{"formula": "amorphous In-Ga-Zn oxide (In:Ga:Zn = 2:3:1)", "case": "O atom (neighbours Ga at 1.81 Å (which has 4 O), Ga at 1.87 Å (4 O), Zn at 1.92 Å (4 O); 2.65 Å from the defect) at an O vacancy (charge 0; the missing O was bonded to 1 In, 2 Ga and 1 Zn; nearest metals In at 1.6 Å, Ga at 1.7 Å, Ga at 2.3 Å, Zn at 2.8 Å and Ga at 3.4 Å)", "xc": "r2SCAN with a full core hole", "remark": "such values missed their lab check; a learned potential made the glass", "O K-edge XANES onset shift (same atom, with defect minus without) [eV]": -0.44, "shift in the center of gravity of the O K-edge absorption relative to the same atom without the defect [eV]": 0.09}
{"formula": "gas-phase abstraction reaction of SnCl2 with SiCl3 to give SnCl and SiCl4", "xc": "ωB97M-V//ωB97X-D3(BJ)", "remark": "this method missed its lab check on activation energies", "Δ‡H at 298 K (doublet PES, referenced to separated reactants) [kJ mol⁻¹]": -30.1}
{"formula": "Hf0.5Zr0.5O2 in the tetragonal P42/nmc structure with La replacing 3.12% of the cations and H replacing 1.56% of the anions", "case": "no applied stress, one SQS realization with cell contents Zr16Hf15LaO63H", "xc": "r2SCAN+rVV10", "mean Born charge of lanthanum [e]": 4.12, "mean Born charge of hafnium [e]": 5.30, "mean Born charge of zirconium [e]": 5.38, "mean Born charge of oxygen [e]": -2.68, "mean Born charge of hydrogen [e]": -0.96}
{"formula": "lone Zn adatom on the bare (010) face of NiSi (space group No. 62 in the Pnma setting, b shortest)", "xc": "r2SCAN+rVV10", "remark": "this method missed its lab check on metal adatoms; probably depends on the cell's size; the thin slab distorts; the surface is metastable, as it has a lower form", "E_ads (vs. isolated atom, negative = bound) [eV]": -2.071}
{"formula": "bare TiN(100)", "case": "ordered monolayer of the phosphonic acid C11H23O3P (R-PO(OH)2 → RPO3H* + ½ H2, R = undec-10-enyl)", "xc": "optB88-vdW on rev-vdW-DF2 geometries", "remark": "this kind of calculation missed its lab check", "SAM packing density with the lowest energy per adsorbate (3.2 vs 3.74 vs 4.48) [molecules/nm²]": 3.74}
{"formula": "amorphous indium gallium oxide with an atomic In:Ga ratio of 3:1", "case": "O atom (bonded to 4 In; 3.80 Å from the defect) at interstitial H (charge -1; as a hydroxyl; nearest metals In at 2.6 Å, In at 2.6 Å, In at 2.7 Å, In at 2.7 Å and In at 3.1 Å)", "xc": "r²SCAN", "remark": "not checked against measurements; a learned potential made the glass; metals trap two of the electrons, and in HSE06 such forms are almost never as stable as charge +1; includes a lasting rearrangement of the glass; without the cell's charged background, about 0.2 eV higher per unit of positive charge; with the core hole its sign may differ", "O 1s BE shift (initial state only) vs. mean O BE of the defect-free film [eV]": -0.21, "defect-induced initial-state shift in the O 1s binding energy of the same atom [eV]": 0.23}
{"formula": "cubic O3Y2", "sg": "Ia-3", "case": "Zr(Y)-F(O) pair, charge +1, spin 1/2, on the Y site with 6 O at a mean 2.28 Å, about C1 symmetry, nucleus: O with 1 Zr at 2.06 Å and 3 Y at 2.27 to 2.33 Å, 2.06 Å from the atom with the most spin", "xc": "DD-PBE0 on HSE06 geometries", "¹⁷O Fermi contact term [MHz]": -11.5, "¹⁷O anisotropic hfi parameter (A∥ − a)/2 [MHz]": -6.00, "¹⁷O quadrupolar coupling constant CQ [MHz]": 1.16, "spin-up minus spin-down electron count in the atom's Voronoi cell [electrons]": 0.073}
{"formula": "SiHCl3 on Si-terminated tetragonal MoSi2(112) with 16.9 preadsorbed Si atoms/nm²", "case": "periodic surface cell of 1.24 square nanometres", "xc": "RPBE//rev-vdW-DF2", "remark": "the same calculation in rev-vdW-DF2 missed its lab check on clean surfaces; the surface itself rearranges; the layer rearranges into a lower form than its reference; the layer has a lower arrangement that the search missed", "E_ads (negative if bound) [eV]": 0.30, "change in adsorption energy relative to the clean surface (positive = weaker binding) [eV]": 0.07}
{"formula": "gaseous (SiMeCl2)2", "case": "name: 1,1,2,2-tetrachloro-1,2-dimethyldisilane", "xc": "binary-encounter-Bethe (BEB) theory on G0W0 levels//ωB97X-D3(BJ)", "remark": "not checked against measurements", "Maxwellian EII rate coefficient at kT_e = 2 eV [m³/s]": 4.5e-16, "Maxwellian EII rate coefficient at kT_e = 3 eV [m³/s]": 4.4e-15, "Maxwellian EII rate coefficient at kT_e = 5 eV [m³/s]": 3.3e-14, "Maxwellian EII rate coefficient at kT_e = 10 eV [m³/s]": 1.8e-13}
{"formula": "CH2CCHNH2* → CH2CCHNH* + H* on θ-CuAl2(101) (Al/Cu-terminated)", "xc": "harmonic transition-state theory on RPBE//rev-vdW-DF2", "log₁₀ of the forward rate constant kf (s⁻¹) at 200 °C": 6.1, "log₁₀ of the forward rate constant kf (s⁻¹) at 300 °C": 7.3, "log₁₀ of the forward rate constant kf (s⁻¹) at 400 °C": 8.2, "log10 of the reverse rate coefficient in s⁻¹ per surface site at 300 °C, for unit coverages of the reacting species": 2.4, "log10 γ at 300 °C, γ = reaction probability per gas-surface collision": -2.4}
{"formula": "amorphous phase of InGaZnO4", "case": "reaction In-O + HBr → In-Br + H-O of one molecule with one In-O bond, at a representative 2.2 Å In–O bond, with the attacked In coordinated by 5 O, and the leaving O by 2 Zn and 2 In at 103°, 104° and 105° to that bond", "xc": "r2SCAN+rVV10", "remark": "this method missed its lab check on reaction energies; a learned potential made the glass; other bonds change too; the search is unsure in glasses with a metal; the molecule falls apart with no barrier", "energy of the product minus that of the free molecule plus the empty glass [eV]": 1.31}
{"formula": "first intermediate in the aqueous acid hydrolysis of the Si-N bond of SiF3-N(SiH3)2 (a cluster model of silicon nitride) with H3O⁺", "case": "1 further explicit water, etchant at 1 mol/L, associative path; at this point: adduct", "xc": "B3LYP-D4/C-PCM", "distance between the central Si and the leaving N [Å]": 1.700, "new Si–O bond length [Å]": 1.980, "angle of the new bond relative to the bond to the leaving group [deg]": 90}
{"formula": "clean Co(0001)", "case": "surface Co atom (bonded to 9 Co, and to W of the adsorbate; 0.1 Å below the adsorbate-free surface's top heavy atom) beside reacted WOCl4 (split into Cl3OW (on Co) and Cl (on Co)), coverage = 1.19/nm2", "xc": "r2SCAN ΔSCF on r2SCAN+rVV10 geometries", "remark": "its lab check passed, but had no case like this; other products may be lower; about the mean of a spin-split line", "Co 2p3/2 BE shift from the substrate signal [eV]": 0.19, "Co 2p3/2 XPS shift due to initial-state effects, measured from the substrate's own peak [eV]": 0.03, "Co 2p3/2 final-state shift vs. the substrate line [eV]": 0.16}
{"formula": "hydroxylated (101) face of α-cristobalite SiO2 with 4.9 OH nm⁻² present as single silanols", "case": "band of the Si-O stretch of OH bonded to Si (mixed with the motion of the slab's own bonds; bend of OH bonded to Si; the higher in wavenumber of 2 such; 6 modes per cell) at the reacting site after the step O-SiMe3* + BCl3 → O-BCl2* + SiMe3Cl (earlier: SiMe3(NMe2) binds at O-H and loses NMe2 as HNMe2), slab model with a cell area of 1.6 nm²", "xc": "GGA-PBEsol", "remark": "not checked against measurements; the product may have lower forms; rough, from few k-points", "in-plane infrared intensity Ix + Iy per cell [km/mol]": 350}
{"formula": "clean (110) surface of GaAs", "case": "N atom (bonded to 2 H and N) of intact adsorbed N2H4, coverage = 0.74/nm2", "xc": "PBEsol ΔSCF on r2SCAN+rVV10 geometries", "remark": "not checked against measurements", "N 1s binding energy shift relative to N bonded to 2 H and N in gas-phase N2H4 [eV]": -0.66}
{"formula": "AlCTa2", "sg": "P63/mmc", "case": "Bi(C)", "xc": "r²SCAN", "local magnetic moment on Bi [μB]": 0, "relaxation volume ΔV_rel [Å³]": 27.8, "minimum Bi-Ta distance [Å]": 2.55, "minimum Bi-C distance [Å]": 3.08}
{"formula": "Ba4Ti3O10 in the Ruddlesden-Popper structure", "case": "(001) thin film, biaxial strain ε = 0%, Fmm2 symmetry", "xc": "HSE06 on r2SCAN+rVV10 geometries", "remark": "not checked against measurements", "calculated band gap [eV]": 3.8}
{"formula": "CSi", "sg": "P63mc", "case": "helium interstitial (He_i) at a (0001) double Shockley SF (DSSF) with (6,2) stacking, 4H stacking, Zhdanov indices ordered towards the Si face, total charge 0 e", "xc": "PBEsol on rescaled r2SCAN geometries (VASP)", "remark": "not checked against measurements; the roomier sites of the hexagonal layers at the fault's edges weren't tried", "segregation energy at the lowest site near the fault centre, negative if bound [eV]": 0.530}
{"formula": "h-BN", "sg": "P63/mmc", "case": "B on N's site next to N on B's site, at the measured lattice, charge +1, spin 1/2, about Cs symmetry", "xc": "HSE", "total spin population on the B atoms [electrons]": 0.05, "total spin population on the N atoms [electrons]": 0.95}
{"formula": "rutile (O2Ti)", "case": "Ni(Ti), charge -1, spin 1/2, about C2h symmetry, nucleus: Ti with 6 O at 1.86 to 2.01 Å, 3.53 Å from the atom with the most spin, mean of 4 alike", "xc": "DD-PBE0 on HSE06 geometries", "remark": "not checked against measurements", "CQ(⁴⁷Ti) [MHz]": -23.4}
{"formula": "reaction Mo(CH2CHCH2)Cp(CO)2* → Mo(CH2CCH2)Cp(CO)2* + H* on Mo(321) precovered with 10.8 H per nm²", "case": "periodic surface cell of 1.67 square nanometres", "xc": "optB88-vdW//rev-vdW-DF2", "remark": "the same calculation in rev-vdW-DF2 missed its lab check on clean surfaces' barriers; an adsorbate's ring lies on the surface, and has nearly left its metal; the barrier may be too low, as DFT didn't follow the whole path; the top lies below the separated reactants or products", "reaction barrier measured from the adsorbed reactant [eV]": -0.08}
{"formula": "P21/c monoclinic phase of ZrO2 with C dopants at 3.12% of anion sites and charge-neutralizing O vacancies at 3.12% of sites", "case": "supercell of Zr32C2O60, σij = 0 for all components", "xc": "GGA-PBEsol", "remark": "not checked against measurements", "shortest pseudocubic lattice parameter [Å]": 5.152, "length of the middle pseudocubic axis [Å]": 5.205, "longest edge of the pseudocubic cell [Å]": 5.324}
{"formula": "single O atom inserted into amorphous Ru72B28", "case": "most favorable site in a single supercell, 2.02, 2.06, 2.08 and 2.24 Å from nearby Ru atoms, zero-point energy not included", "xc": "r²SCAN", "remark": "not checked against measurements; a most stable site has a host atom moved to another place, and a lower one may have been missed; a learned potential made the glass", "solution energy per atom at the most stable site relative to triplet O2 gas [eV]": -0.97}
{"formula": "wurtzite GaN", "sg": "P63mc", "case": "Be on Ga's site next to Mn on Ga's site, charge +1, spin 1, about Cs symmetry, nucleus: Ga with 4 N at 1.92 to 2.04 Å, 3.19 Å from the atom with the most spin, mean of 2 alike", "xc": "HSE", "⁶⁹Ga quadrupole coupling constant [MHz]": 27.9, "EFG asymmetry (Vxx − Vyy)/Vzz": 0.46, "spin-up minus spin-down electron count in the atom's Voronoi cell [electrons]": 0.009, "s-projected spin magnetization within the atom's PAW sphere [electrons]": 0.003, "net p-electron spin within the atom's projector augmented-wave sphere [electrons]": 0.007}
{"formula": "reaction RuCp2* → Ru(cyclo[CCHCHCHCH])(Cp)* + H* on Al/Ru-terminated RuAl(110)", "xc": "harmonic transition-state theory on RPBE//rev-vdW-DF2", "remark": "the reactant is unbound in this method, so this means little", "log₁₀ of the forward rate constant kf (s⁻¹) at 200 °C": 9.5, "log₁₀ of the forward rate constant kf (s⁻¹) at 300 °C": 10.1, "log₁₀ of the forward rate constant kf (s⁻¹) at 400 °C": 10.6}
{"formula": "aqueous conversion of [Mo(C4H4O6)(H2O)3]⁺ (octahedral, quartet, ligand bound by 1 alcohol OH and 2 carboxyl O, protonated at alcohol O and coordinated alcohol O) to [Mo(C4H4O6)(H2O)4]⁺ (octahedral, quartet, ligand bound by 1 alcohol O and 1 carboxyl O, protonated at alcohol O and carboxyl O)", "case": "balanced by liquid water; ligand, in any protonation state: L-tartrate", "xc": "ωB97M-V/SMD//B3LYP-D4 with no outer waters", "remark": "not checked against measurements", "ΔG⦵ at 25 °C [kJ mol⁻¹]": 7.5}
{"formula": "amorphous In-Zn oxide (In:Zn = 1:2)", "case": "Zn atom (bonded to 5 O; 2.47 Å from the defect) at interstitial H (charge +1; as a hydroxyl; nearest metals Zn at 2.4 Å, Zn at 2.4 Å, Zn at 2.5 Å, Zn at 2.6 Å and In at 2.8 Å)", "xc": "r²SCAN", "remark": "such values missed their lab check; a learned potential made the glass", "⁶⁷Zn C_Q [MHz]": -8.6, "electric-field-gradient (EFG) asymmetry η": 0.56}
{"formula": "polar orthorhombic (Pca21) ZrO2", "case": "(011) film at -2% biaxial strain, uniform polarization reversal through the tetragonal structure", "xc": "r2SCAN+rVV10", "remark": "not checked against measurements", "energy barrier for polarization reversal [meV per formula unit]": 37.1, "spontaneous polarisation along c, taken as half the switched charge [μC cm⁻²]": 57.9, "spontaneous polarization Ps perpendicular to the film plane [μC cm⁻²]": 41.7}
{"formula": "amorphous HfO2 film on amorphous SiO2", "case": "O vacancy with added H (charge -1; 1.5 Å into the amorphous HfO2 from the interface; nearest its centre are H at 0.0 Å, Hf at 2.0 Å and Hf at 2.1 Å) in a stack", "xc": "PBEsol on HSE06 geometries", "remark": "atoms' shifts narrowly missed their lab check; one small model of the interface", "defect-induced Hf 4f BE shift in the initial-state approximation (one atom, 2.0 Å from the defect center) [eV]": -0.09, "defect-induced Hf 4f BE shift in the initial-state approximation (one atom, 2.1 Å from the defect center) [eV]": -0.26, "defect-induced Hf 4f BE shift in the initial-state approximation (one atom, 2.2 Å from the defect center) [eV]": -0.40, "defect-induced O 1s BE shift in the initial-state approximation (one atom, 2.3 Å from the defect center) [eV]": 0.19, "defect-induced O 1s BE shift in the initial-state approximation (one atom, 2.4 Å from the defect center) [eV]": -0.46, "defect-induced O 1s BE shift in the initial-state approximation (one atom, 2.5 Å from the defect center) [eV]": -0.42}
{"formula": "F-adsorbed cubic TaN(100) (θ = 5.2 F/nm², initially adsorbate-free surface)", "case": "reaction F(g) → F(surface), in-plane supercell area: 0.77 nm2", "xc": "RPBE//r2SCAN+rVV10", "remark": "not checked against measurements; r2SCAN+rVV10's magnetism here may be an artefact; the starting surface has a lower form", "mean energy of reaction for building up this coverage from zero [eV]": -5.24}
{"formula": "ordered Hf0.5Zr0.5O2", "sg": "Pc", "case": "Mg(Hf)-La(Hf) pair, polar orthorhombic phase, Hf and Zr in alternate (001) planes, charge 0, spin 1/2, about C1 symmetry, nucleus: Zr with 7 O at 2.04 to 2.30 Å, 2.1 Å from the atom with the most spin", "xc": "HSE", "remark": "a lower, rearranged state exists; the isotropic part lacks core polarization", "⁹¹Zr anisotropic hyperfine coupling constant b (A∥ = a + 2b) [MHz]": 0.59}
{"formula": "amorphous Al2O3 with 7.2 OH per nm²", "case": "C atom (bonded to H and 2 C) of intact adsorbed 2,2,6,6-tetramethyl-3,5-heptanedione (enol), coverage 0.45 per nm²", "xc": "PBEsol ΔSCF on r2SCAN+rVV10 geometries", "remark": "its lab check passed, but had no case like this; one small patch, and a learned potential made the glass; the surface is metastable, as it has a lower form", "C 1s BE (vs. E_vac of the adsorbate-free surface, one-point calibration to experiment) [eV]": 290.08}